DFT results

free-standing (101) slab of polar orthorhombic (Pca21) HfO₂ with 6 cation layers, polar axis [001], adsorbed species: OH⁻ (positive face) and H⁺ (negative face), 1 each per 36 Å² by HSE06 on r2SCAN+rVV10 geometries (remark: not checked against measurements; sensitive to the arrangement of H; the k-mesh can miss a band edge) => bulk-referenced electron affinity (positive polarization face) 1.03 eV, electron affinity of the P− face measured from the bulk EC 0.85 eV
a free-standing (101) film of 8 cation layers cut from tetragonal (P42/nmc) ZrO2, indexed on a 3.6 × 3.6 × 5.2 Å cell, in-plane lattice relaxed, with areas as cut, bare by r2SCAN+rVV10 (remark: not checked against measurements; the k-mesh can miss a band edge) => Eea relative to the bulk conduction-band edge (mean of both sides) 3.05 eV
antipolar o-Hf₀.₅Zr₀.₅O₂ (100) film (Pbca, freestanding, 8 cation layers thick), indices based on a 10.0 × 5.2 × 5.1 Å unit cell, layered Hf/Zr ordering, bare surfaces by one-shot HSE06 on r2SCAN+rVV10 orbitals and geometries (remark: not checked against measurements; the k-mesh can miss a band edge) => Eea relative to the bulk conduction-band edge (mean of both sides) 2.87 eV